Within r2SCAN, the neutral V(Nb) defect in NbZn₂Ga (P4/mmm) (simulation box of 32 atoms) is found to have an average nearest-neighbor outward relaxation at the defect site of -0.068 angstrom and a maximum host-atom displacement Δr_max of 0.069 angstrom. The neutral V(S) defect (site 2 of 3) in Mo₃S₃Se₂Te (P1) (simulation box of 36 atoms) was studied in r2SCAN+D3(BJ), where its average nearest-neighbor outward relaxation at the defect site equals -0.011 angstrom and its maximum host-atom displacement Δr_max equals 0.088 angstrom. The neutral Vac(V) defect in V₂Mo₇ (P3̄m1) (simulation box of 36 atoms) was studied in r2SCAN, where its average nearest-neighbor outward relaxation at the defect site equals -0.011 angstrom and its maximum host-atom displacement Δr_max equals 0.022 angstrom. A neutral Ca-on-Al antisite (next to 2 Al and 4 Ir) in Ca2Ir2Al3 (C2/m) (28-atom cell) was studied in r2SCAN, where its average nearest-neighbor outward relaxation at the defect site equals 0.155 angstrom and its maximum host-atom displacement Δr_max equals 0.213 angstrom. Within HSE06, the neutral V(Sn) defect in K₂H₆SnO₆ (R3̄) (simulation box of 60 atoms) is found to have an average nearest-neighbor outward relaxation at the defect site of -0.119 angstrom and a maximum host-atom displacement Δr_max of 2.073 angstrom. The neutral V(Pt) defect (site 1 of 4) in MnPt₉Sn₂ (P4/mmm) (simulation box of 24 atoms) was studied in r2SCAN, where its average nearest-neighbor outward relaxation at the defect site equals -0.032 angstrom and its maximum host-atom displacement Δr_max equals 0.049 angstrom. Within r2SCAN, a neutral Cd vacancy (site 3 of 6) in Mg2Cd6S3Se5 (Cm) (32-atom cell) is found to have an average nearest-neighbor outward relaxation at the defect site of -0.117 angstrom and a maximum host-atom displacement Δr_max of 0.286 angstrom. A neutral Fe vacancy in C15 YbFe2 (Fd-3m) (24-atom cell) was studied in PBEsol, where its average nearest-neighbor outward relaxation at the defect site equals 0.123 angstrom and its maximum host-atom displacement Δr_max equals 0.155 angstrom.